{"formula": "SrP3", "sg": "C2/m", "xc": "MVS", "remark": "doubtful: so small a gap may close between the k-points", "onset energy of strong light absorption (abs. coeff. 10/μm) [eV]": 1.940, "reflectance at 589 nm [%]": 31.11, "589 nm refractive index": 3.440, "optical constant k at λ = 589 nm": 0.512, "193 nm refractive index": 2.084, "optical constant k at λ = 193 nm": 2.132}
{"formula": "Pb3SnS2Se2", "sg": "Pmm2", "case": "uniaxial [100] strain of +1%", "xc": "DFT (PBEsol)", "strain energy per atom [meV atom⁻¹]": 0.425, "uniaxial normal stress (compression negative) [GPa]": 0.424}